Ba1 C2 Ni1 [No. 38] by hybrid DFT (HSE06) -> calculated direct band gap 0.93 eV, calculated SOC-corrected band gap 0.79 eV
K2TlAl3F12 [R-3m] by hybrid DFT (HSE06) -> calculated direct band gap 6.84 eV, calculated SOC-corrected band gap 6.41 eV, calculated smallest direct gap including spin–orbit coupling (SOC) 6.51 eV
monoclinic MnSO<sub>3</sub>·3H<sub>2</sub>O by hybrid DFT (HSE06) -> calculated direct band gap 6.22 eV
CsMnBr3 [R-3m] by hybrid DFT (HSE06) -> calculated direct band gap 4.64 eV
Cs<sub>2</sub>Ru(NO)Cl<sub>5</sub>·2H<sub>2</sub>O [No. 14] by hybrid DFT (HSE06) -> calculated direct band gap 3.47 eV, calculated SOC-corrected band gap 3.45 eV
Mg3Te4O11 [P-1] by hybrid DFT (HSE06) -> calculated direct band gap 4.28 eV, calculated SOC-corrected band gap 4.15 eV, calculated smallest direct gap including spin–orbit coupling (SOC) 4.26 eV
Cu2 Mo1 O5 [No. 12] by hybrid DFT (HSE06) -> calculated direct band gap 3.17 eV
Al1 Cl6 Co1 [No. 5] by hybrid DFT (HSE06) -> calculated direct band gap 3.55 eV, calculated SOC-corrected band gap 3.39 eV
K3NpBr6 [P21/c] by hybrid DFT (HSE06) -> calculated direct band gap 3.81 eV
Tl2In3At5 [C2/m] by r2SCAN+rVV10 -> calculated direct band gap 1.07 eV, calculated SOC-corrected band gap 0.72 eV, calculated smallest direct gap including spin–orbit coupling (SOC) 0.72 eV
CaBr2·H2O [Pnma] by hybrid DFT (HSE06) -> calculated direct band gap 5.58 eV, calculated SOC-corrected band gap 5.45 eV, calculated smallest direct gap including spin–orbit coupling (SOC) 5.45 eV
EuGdV2O8 [I-4m2] by DFT (r2SCAN) -> calculated direct band gap 0.71 eV
Ba2FeUS5 [Cmc21] by r2SCAN+rVV10 -> calculated direct band gap 0.61 eV, calculated SOC-corrected band gap 0.52 eV
T-phase bismuth iron oxide by hybrid DFT (HSE06) -> calculated direct band gap 3.21 eV, calculated SOC-corrected band gap 2.47 eV
K2 Pt1 S15 [No. 9] by hybrid DFT (HSE06) -> calculated direct band gap 2.72 eV, calculated SOC-corrected band gap 2.66 eV, calculated smallest direct gap including spin–orbit coupling (SOC) 2.72 eV
Cs2TcI4Br2 [C2/m] by hybrid DFT (HSE06) -> calculated direct band gap 1.89 eV
ordered SrZr<sub>0.5</sub>Ti<sub>0.5</sub>O<sub>3</sub> [No. 99] by hybrid DFT (HSE06) -> calculated direct band gap 3.89 eV, calculated SOC-corrected band gap 3.46 eV
Ba1 Bi2 Cd1 Mg1 [No. 156] by r2SCAN+rVV10 -> calculated direct band gap 0.11 eV, calculated SOC-corrected band gap 0.00 eV
Bi3 Se6 Y1 [No. 11] by hybrid DFT (HSE06) -> calculated direct band gap 1.52 eV, calculated SOC-corrected band gap 0.69 eV, calculated smallest direct gap including spin–orbit coupling (SOC) 0.95 eV
Am1 La3 O7 [No. 63] by hybrid DFT (HSE06) -> calculated direct band gap 2.53 eV
In2VO5 [Pna21] by hybrid DFT (HSE06) -> calculated direct band gap 2.52 eV
I4 Pb1 Sr1 [No. 10] by hybrid DFT (HSE06) -> calculated direct band gap 3.73 eV, calculated SOC-corrected band gap 2.91 eV, calculated smallest direct gap including spin–orbit coupling (SOC) 2.96 eV
Cl2 Pb3 Se2 [No. 12] by r2SCAN+rVV10 -> calculated direct band gap 1.52 eV, calculated SOC-corrected band gap 1.04 eV
C<sub>8</sub>H<sub>12</sub>CdN<sub>10</sub>O<sub>2</sub> [No. 9] by hybrid DFT (HSE06) -> calculated direct band gap 5.76 eV, calculated SOC-corrected band gap 5.70 eV